DFT results

[rev-vdW-DF2 on r2SCAN+rVV10 geometries] one CO molecule on free-standing monolayer h-BN with a triangular nine-atom hole (six B and three N) whose 9 rim atoms each carry one H (remark: r2SCAN+rVV10 missed its lab check on the few such cases measured; partly strain, at r2SCAN+rVV10's lattice constant): ΔE (free gas → permeation TS) = 0.024 eV, barrier to pass through the sheet from its deepest physisorption well = 0.20 eV, maximum energy along the penetration path relative to the in-pore well = 0.202 eV
[r2SCAN+rVV10] GaN(0001) surface precovered with 3/4 ML OH and 1/4 ML H2O atop Ga, with 3.8 HCl per nm² then adsorbed, reaction HCl(g) → HCl(surface, split or whole), cell area 1.05 nm² (remark: not checked against measurements; a rebuilt layer, which a real surface needn't reach; the polar slab has an unscreened field; the starting surface has a lower form): avg. reaction energy, zero to current coverage = -1.15 eV, average ΔE of reaction over the coverage range from 1.9 per nm² to the present coverage = -0.89 eV
[PBE0-D3(BJ)//ωB97X-D3(BJ)] intermediate of the gas-phase oxygen transfer CoCp(CO) + N2O → CoOCp(CO) + N2, spin multiplicity 3, containing both old and new bonds (remark: not checked against measurements): H − H(separated reactants) at 298 K = 54.6 kJ/mol
[transition-state theory on rev-vdW-DF2//r2SCAN+rVV10] bare TiN(100) slab, reaction [Cl]* + Ru(EtCp)2 → EtCp* + [Cl]Ru(EtCp) (Ru(EtCp)2 = bis(ethylcyclopentadienyl)ruthenium) at a full inhibitor layer of trichloro(propyl)silane (bound by Si(nPr)Cl3 → SiC3H7Cl2* + Cl*; 1.7 per nm²), less one molecule per cell,, 10 Pa gas pressure, 1.78 nm² cell (remark: not checked against measurements; no saddle was found; the products lie above the transition state; with estimated vibrations): log10 of the net turnover frequency in s⁻¹ at 150 °C, neglecting competing reactions = -33.7, log10 of the net turnover frequency in s⁻¹ at 250 °C, neglecting competing reactions = -25.3, log10 of the net turnover frequency in s⁻¹ at 350 °C, neglecting competing reactions = -20.8
[r2SCAN+rVV10] wurtzite Al0.75Sc0.25N with Zr on 6.25% of the cation sites and compensating vacancies on 2.08% of the cation sites, (0001) film at -1% biaxial strain, one quasi-random Al32Sc12Zr3N48 cell, single domain: frozen-ion piezoelectric constant e33 = -0.49 C m⁻², internal-strain part of the piezoelectric stress constant e33 = 3.00 C m⁻², elastic constant C33 without internal-strain relaxation = 389 GPa
[LAK on r2SCAN geometries] amorphous Ga-Zn-O with Ga:Zn = 1:2, O atom (bonded to 1 Ga and 3 Zn; 3.86 Å from the defect) at an O vacancy holding two H (charge +2; as one H on metal and a hydroxyl; the missing O was bonded to 2 Ga and 1 Zn; nearest metals Ga at 1.8 Å, Ga at 1.9 Å, Zn at 2.3 Å, Zn at 2.7 Å and Zn at 3.6 Å) (remark: such values missed their lab check; a learned potential made the glass): ¹⁷O C_Q = 3.41 MHz
[ωB97M-V/SMD//B3LYP-D4] wet-chemical oxidation of the Ge-H bond in a Ge(SiH3)2(OH)-H cluster representing SiGe by aqueous HO2⁻, 3 extra explicit H2O, [etchant] = 1 M, multistep oxidation pathway (remark: this method missed its lab check; no saddle was found, so a constrained structure stands in for it): electronic energy of the first transition state (Ge-O bond formation) relative to the separated reactants = -25.7 kJ/mol
[DD-PBE0 on HSE06 geometries] monoclinic ZrO2, O self-interstitial (O_i), charge -1, spin 1/2, about C1 symmetry, nucleus: O with 3 Zr at 2.05 to 2.16 Å, 2.52 Å from the atom with the most spin (remark: this charge is never the stable one): isotropic hyperfine interaction with the oxygen-17 nucleus = -8.13 MHz, electron–nuclear dipolar coupling constant T for ¹⁷O (A∥ = A_iso + 2T) = -6.02 MHz, atomic spin population (Voronoi partitioning) = 0.033 electrons